First-principles data

Calculations on the etch step (*O)3SiF + CF2(g) → (*O)2SiF-CF2-*O (CF2 inserting into the Si-O back bond) on α-cristobalite SiO2(101) with 4.9 F per nm² (1.63 nm² cell) with r2SCAN+rVV10 (remark: charges from the smooth valence density) yield a Bader charge Q$_{B}$ (reacting Si, TS) of 3.23 e, a Bader charge Q$_{B}$ (reacting O, TS) of -1.41 e and a Bader charge Q$_{B}$ (reacting C, TS) of 1.17 e.